Simulation summary

InAs (F-43m) at a substitutional Se doping level of 5.6×10²⁰ cm⁻³ (As-site dopant fraction x = 3.12%), neutral dopant repeated periodically, cell clamped at the dopant-free r2SCAN+rVV10 lattice, SO coupling ignored by r²SCAN (remark: not checked against measurements; the sampled k-points may miss some valleys) → εF − εc for the undoped host with a jellium background at matched electron concentration 1.312 eV
SiGe:Sb (F-43m, [Sb] = 1.5×10²¹ cm⁻³, 6.25% of the Si sublattice), ordered alloy, periodic dopants in charge state q = 0, undoped lattice parameters from r2SCAN, w/o SOC by TASK on r2SCAN geometries (remark: not checked against measurements; the sampled k-points may miss some valleys) → εF − εc for the undoped host with a jellium background at matched electron concentration 0.376 eV
B-doped ZnO (P63mc, 6.25% of Zn sites substituted, 2.6×10²¹ cm⁻³), neutral dopants on a regular lattice, r2SCAN cell of the dopant-free crystal, SOC off by r²SCAN (remark: not checked against measurements) → rigid-band EF − E_CBM of the pure host at equal electron concentration 1.769 eV, N(EF) of the undoped host with rigid bands filled to the same electron concentration 3.3e+21 per eV per cm³
hexagonal SiC (4H, P6₃mc) containing 7.6×10²⁰ Sb atoms/cm³ in place of 1.56% of the Si atoms, ordered neutral h-site dopants, 4 C neighbors, undoped-host lattice (r2SCAN), site sym. 3m, w/o SOC by LAK on r2SCAN geometries (remark: not checked against measurements; another form is close in energy, and other methods may prefer it) → EF − E_CBM 0.278 eV
rhombohedral InGaZnO4 (R3m) with Lu substituting for 25% of the Zn (3.1×10²¹ dopants per cm³), host crystal with unmixed Ga and Zn layers at its undoped r2SCAN lattice constants, regularly spaced neutral dopants, without spin-orbit effects by LAK on r2SCAN geometries (remark: not checked against measurements) → EF − E_CBM 1.917 eV
C2/m β-Ga2O3 with 2.78% Br-for-O substitution (1.6×10²¹ dopants per cm³), periodic array of neutral dopants, site beside 3 Ga (1 of them tetrahedral), at the undoped r2SCAN lattice, no spin-orbit coupling by r²SCAN (remark: not checked against measurements; forms that distort the whole host were lower) → rigid-band EF − E_CBM of the pure host at equal electron concentration 1.358 eV, N(EF) of the undoped host with rigid bands filled to the same electron concentration 2.3e+21 per eV per cm³
hexagonal SiC (4H, P6₃mc) containing 3.8×10²⁰ P atoms/cm³ in place of 0.781% of the Si atoms, charge-neutral periodic doping, quasicubic site bonded to 4 carbon atoms, cell fixed to the undoped r2SCAN lattice, dopant site symmetry 3m, no spin-orbit interaction by r²SCAN (remark: not checked against measurements; another form is close in energy, and other methods may prefer it) → εF − εc for the undoped host with a jellium background at matched electron concentration 0.212 eV
rhombohedral InGaZnO4 (R3m) with Nb substituting for 25% of the Ga (3.1×10²¹ dopants per cm³), Ga/Zn layer-ordered crystal, periodic neutral dopants on Cs sites, pristine r2SCAN cell, no SOC by HSE06 on r2SCAN geometries (remark: not checked against measurements; another form is close in energy, and other methods may prefer it) → rigid-band EF − E_CBM of the pure host at equal electron concentration 2.006 eV, N(EF) of the undoped host with rigid bands filled to the same electron concentration 3.2e+21 per eV per cm³
SiGe (F-43m) at a substitutional Sb doping level of 8.7×10²⁰ cm⁻³ (Si-site dopant fraction x = 3.7%), ordered alloy, periodic dopants in charge state q = 0, undoped lattice parameters from r2SCAN, w/o SOC by TASK on r2SCAN geometries (remark: not checked against measurements) → εF − εc for the undoped host with a jellium background at matched electron concentration 0.263 eV
InAs (F-43m) with Ge on 3.12% of the In sites (5.6×10²⁰ cm⁻³), periodic array of neutral dopants, at the undoped r2SCAN+rVV10 lattice, no spin-orbit coupling by HSE06 on r2SCAN geometries (remark: not checked against measurements) → rigid-band EF − E_CBM of the pure host at equal electron concentration 1.359 eV, N(EF) of the undoped host with rigid bands filled to the same electron concentration 3e+21 per eV per cm³
Lu-doped ZnO (P63mc, 6.25% of Zn sites substituted, 2.6×10²¹ cm⁻³), neutral dopants on a regular lattice, r2SCAN cell of the dopant-free crystal, SOC off by TASK on r2SCAN geometries (remark: not checked against measurements) → EF − E_CBM 1.697 eV
rhombohedral InGaZnO4 (R3m) with Sn substituting for 11.1% of the Ga (1.4×10²¹ dopants per cm³), host crystal with unmixed Ga and Zn layers at its undoped r2SCAN lattice constants, regularly spaced neutral dopants, without spin-orbit effects by TASK on r2SCAN geometries (remark: not checked against measurements) → EF − E_CBM 1.177 eV
InAs (F-43m) at a substitutional S doping level of 5.6×10²⁰ cm⁻³ (As-site dopant fraction x = 3.12%), neutral dopant repeated periodically, cell clamped at the dopant-free r2SCAN+rVV10 lattice, SO coupling ignored by TASK on r2SCAN geometries (remark: not checked against measurements; the sampled k-points may miss some valleys) → EF − E_CBM 1.274 eV
SiGe (F-43m) at a substitutional Bi doping level of 8.7×10²⁰ cm⁻³ (Si-site dopant fraction x = 3.7%), ordered alloy, periodic dopants in charge state q = 0, undoped lattice parameters from r2SCAN, w/o SOC by HSE06 on r2SCAN geometries (remark: not checked against measurements; the Fermi level is uncertain) → EF − E_CBM 0.276 eV
In2O3 (Ia-3) doped with tin to 9.5×10²⁰ cm⁻³ (3.12% of the indium sites), periodically repeated neutral dopants, site with 6 O neighbors and point symmetry -3, r2SCAN lattice constants of the pristine host, no SOC by TASK on r2SCAN geometries (remark: not checked against measurements; another form is close in energy, and other methods may prefer it) → EF − E_CBM 1.105 eV
Ge (Fd-3m) with As on 0.781% of the Ge sites (3.4×10²⁰ cm⁻³), periodic array of neutral dopants, at the undoped r2SCAN lattice, no spin-orbit coupling, conduction band edge taken at L by r²SCAN (remark: not checked against measurements; the sampled k-points may miss some valleys) → εF − εc for the undoped host with a jellium background at matched electron concentration 0.291 eV
0.463 at.% Bi-substituted Si (Fd-3m, impurity density 2.3×10²⁰ cm⁻³), neutral dopants on a regular lattice, r2SCAN cell of the dopant-free crystal, SOC off by r²SCAN (remark: not checked against measurements) → EF − E_CBM 0.121 eV
ZnO (P63mc) with F on 1.39% of the O sites (5.9×10²⁰ cm⁻³), periodic array of neutral dopants, at the undoped r2SCAN lattice, no spin-orbit coupling by LAK on r2SCAN geometries (remark: not checked against measurements) → εF − εc for the undoped host with a jellium background at matched electron concentration 0.836 eV
0.781 at.% Sb-substituted Si (Fd-3m, impurity density 3.9×10²⁰ cm⁻³), neutral dopants on a regular lattice, r2SCAN cell of the dopant-free crystal, SOC off by r²SCAN (remark: not checked against measurements) → EF − E_CBM 0.161 eV
1.56 at.% Sb-substituted Ge (Fd-3m, impurity density 6.8×10²⁰ cm⁻³), neutral dopants in a periodic supercell, undoped r2SCAN lattice parameters, without SOC, CBM taken at L by LAK on r2SCAN geometries (remark: not checked against measurements; the sampled k-points may miss some valleys) → EF − E_CBM 0.371 eV
heavily chlorine-doped SnO2 (P42/mnm) with 1.56% oxygen-site substitution (8.6×10²⁰ cm⁻³), neutral dopants in a periodic supercell, undoped r2SCAN lattice parameters, C2v site symmetry, without SOC by LAK on r2SCAN geometries (remark: not checked against measurements; another form is close in energy, and other methods may prefer it) → rigid-band EF − E_CBM of the pure host at equal electron concentration 1.074 eV, N(EF) of the undoped host with rigid bands filled to the same electron concentration 1.5e+21 per eV per cm³
3C-SiC (F-43m) with Te on 3.12% of the Si sites (1.5×10²¹ cm⁻³), periodic array of neutral dopants, at the undoped r2SCAN lattice, site symmetry -43m, no spin-orbit coupling by LAK on r2SCAN geometries (remark: not checked against measurements; another form is close in energy, and other methods may prefer it) → rigid-band EF − E_CBM of the pure host at equal electron concentration 0.940 eV, N(EF) of the undoped host with rigid bands filled to the same electron concentration 5.6e+21 per eV per cm³
rhombohedral InGaZnO4 (R3m) with W substituting for 11.1% of the Zn (1.4×10²¹ dopants per cm³), Ga/Zn layer-ordered crystal, periodic neutral dopants on Cs sites, pristine r2SCAN cell, no SOC by HSE06 on r2SCAN geometries (remark: not checked against measurements) → rigid-band EF − E_CBM of the pure host at equal electron concentration 1.896 eV, N(EF) of the undoped host with rigid bands filled to the same electron concentration 3e+21 per eV per cm³
Sn-doped GaN (P63mc, 6.25% of Ga sites substituted, 2.7×10²¹ cm⁻³), neutral dopants on a regular lattice, r2SCAN cell of the dopant-free crystal, SOC off by r²SCAN (remark: not checked against measurements) → rigid-band EF − E_CBM of the pure host at equal electron concentration 1.883 eV, N(EF) of the undoped host with rigid bands filled to the same electron concentration 3.7e+21 per eV per cm³
silicon-doped P6₃mc ZnO with 2.08% substitution on the zinc sublattice (8.8×10²⁰ dopant atoms/cm³), neutral dopants on a regular lattice, r2SCAN cell of the dopant-free crystal, SOC off by TASK on r2SCAN geometries (remark: not checked against measurements) → εF − εc for the undoped host with a jellium background at matched electron concentration 1.419 eV
Ta-doped β-Ga2O3 (C2/m, 2.5% of Ga sites substituted, 9.5×10²⁰ cm⁻³), dopants: neutral and periodic, site neighbors: 6 O, lattice: undoped r2SCAN, SOC: off by r²SCAN (remark: not checked against measurements) → εF − εc for the undoped host with a jellium background at matched electron concentration 1.046 eV
In2O3 (Ia-3) with Zr on 6.25% of the In sites (1.9×10²¹ cm⁻³), periodic array of neutral dopants, site beside 6 O, at the undoped r2SCAN lattice, site symmetry 2, no spin-orbit coupling by LAK on r2SCAN geometries (remark: not checked against measurements; another form is close in energy, and other methods may prefer it) → εF − εc for the undoped host with a jellium background at matched electron concentration 1.660 eV
GaAs (F-43m) at a substitutional Si doping level of 6.9×10²⁰ cm⁻³ (Ga-site dopant fraction x = 3.12%), neutral dopants on a regular lattice, r2SCAN cell of the dopant-free crystal, SOC off by HSE06 on r2SCAN geometries (remark: not checked against measurements; the sampled k-points may miss some valleys) → εF − εc for the undoped host with a jellium background at matched electron concentration 0.732 eV
rhombohedral InGaZnO4 (R3m) with H substituting for 6.25% of the O (3.1×10²¹ dopants per cm³), crystal with Ga and Zn in separate layers, periodic array of neutral dopants, site beside 1 Ga and 3 Zn, at the undoped r2SCAN lattice, no spin-orbit coupling by r²SCAN (remark: not checked against measurements; the Fermi level is uncertain) → EF − E_CBM 1.414 eV
zirconium-doped P6₃mc ZnO with 2.08% substitution on the zinc sublattice (8.8×10²⁰ dopant atoms/cm³), neutral dopants on a regular lattice, r2SCAN cell of the dopant-free crystal, SOC off by TASK on r2SCAN geometries (remark: not checked against measurements) → εF − εc for the undoped host with a jellium background at matched electron concentration 1.419 eV
C2/m β-Ga2O3 with 4.17% Sn-for-Ga substitution (1.6×10²¹ dopants per cm³), periodically repeated neutral dopants, site with 6 O neighbors and point symmetry m, r2SCAN lattice constants of the pristine host, no SOC by r²SCAN (remark: not checked against measurements) → εF − εc for the undoped host with a jellium background at matched electron concentration 1.364 eV
heavily niobium-doped SnO2 (P42/mnm) with 3.12% tin-site substitution (8.6×10²⁰ cm⁻³), neutral dopants on a regular lattice, r2SCAN cell of the dopant-free crystal, SOC off by TASK on r2SCAN geometries (remark: not checked against measurements; dopant states pin the Fermi level, so the carrier count is an estimate) → EF − E_CBM 0.466 eV